1. a-InGaZnO4 obtained at a quenching rate of 3 K ps⁻¹, O atom (neighbours Ga at 1.83 Å (which has 4 O), Ga at 1.87 Å (5 O), In at 2.22 Å (5 O); 3.32 Å from the defect) at an O vacancy (charge 0; the missing O was bonded to 2 In and 1 Zn; nearest metals In at 1.8 Å, In at 1.9 Å, Zn at 2.0 Å, Ga at 3.0 Å and Zn at 3.4 Å), spectrum broadened by 1 eV, photon energies calibrated using the experimental ZnO peak: r2SCAN with a full core hole (remark: not checked against measurements; a learned potential made the glass) O K-edge absorption cross section at the 1st of 3 peaks 0.82 Mb, O K-edge absorption cross section at the 2nd of 3 peaks 1.03 Mb, σ_peak (O K-edge XAS, peak 3 of 3) 0.48 Mb
2. amorphous indium gallium zinc oxide with an atomic ratio of In:Ga:Zn = 1:2:1, O atom (neighbours Ga at 1.85 Å (which has 4 O), Zn at 1.95 Å (4 O), In at 2.09 Å (4 O); 3.35 Å from the defect) at an O vacancy (charge 0; the missing O was bonded to 1 In, 2 Ga and 1 Zn; nearest metals Ga at 1.6 Å, In at 1.6 Å, Zn at 1.9 Å, Ga at 3.2 Å and Ga at 3.2 Å), spectrum broadened by 1 eV, photon energies calibrated using the experimental ZnO peak: r2SCAN with half a core hole (remark: not checked against measurements; a learned potential made the glass; includes a lasting rearrangement of the glass) height of the only peak in the O K-edge absorption cross-section 1.31 Mb
3. amorphous indium gallium zinc oxide with an atomic ratio of In:Ga:Zn = 4:2:3, O atom (neighbours Zn at 1.95 Å (which has 4 O), Zn at 1.97 Å (5 O), In at 2.29 Å (6 O), In at 2.52 Å (5 O)), defect-free, melt-quenched sample 4, broadened by 1 eV, energy scale aligned to the experimental peak of ZnO: r2SCAN with half a core hole (remark: not checked against measurements; a learned potential made the glass) O K-edge absorption cross section at the 1st of 2 peaks 0.87 Mb, O K-edge absorption cross section at the 2nd of 2 peaks 1.04 Mb
4. Ga2O3 in the amorphous phase, O atom (neighbours Ga at 1.90 Å (which has 5 O), Ga at 1.93 Å (5 O), Ga at 2.00 Å (5 O)), defect-free, melt-quenched sample 1, broadened by 1 eV, energy scale aligned to the experimental peak of ZnO: r2SCAN with a full core hole (remark: not checked against measurements; a learned potential made the glass) O K-edge absorption cross section at the 1st of 4 peaks 1.30 Mb, O K-edge absorption cross section at the 2nd of 4 peaks 0.88 Mb, σ_peak (O K-edge XAS, peak 3 of 4) 0.49 Mb, absolute height of the 4th of 4 oxygen K-edge XAS peaks 0.44 Mb